Computed values

In₂PAs [Pm], (001) in-plane biaxial strain of +0.8% by HSE06 -> calculated band-gap energy 0.8 eV